At the rev-vdW-DF2 level, GaSb (P4/nmm, No. 129) shows a density of 6.700 g/cm³, a mean distance to the nearest neighbour of 3.074 Å, a lattice constant a of 3.208 Å, a lattice constant c of 9.221 Å and a mean distance from the Ga site to its 12 nearest neighbours of 3.119 Å. Experiment gives GaSb (zincblende, F-43m) a density of 5.6 g/cm³ (300 K).
At the DFT-LDA level, Br<sub>2</sub>CsHPb (P4/mmm, No. 123) shows a density of 5.446 g/cm³, a mean distance to the nearest neighbour of 2.795 Å, a lattice constant a of 5.881 Å, a lattice constant c of 4.416 Å and a mean distance from the H site to its 2 nearest neighbours of 2.208 Å.
At the r²SCAN+D3(BJ) level, Mo<sub>2</sub>SSe<sub>2</sub>Te (P3m1, No. 156) (P3m1 order with 27% unlike pairs) shows a density of 6.745 g/cm³, a mean distance to the nearest neighbour of 2.523 Å, a lattice constant a of 3.323 Å and a lattice constant c of 26.23 Å.
According to PBE+D3(BJ), GaS (P-6m2, No. 187) has a density of 3.951 g/cm³, a mean distance to the nearest neighbour of 2.341 Å, a lattice constant a of 3.589 Å, a lattice constant c of 15.34 Å and a mean distance from the S site to its 3 nearest neighbours of 2.341 Å. Experimentally, GaS (P63/mmc) has a density of 3.86 g/cm³ (298 K).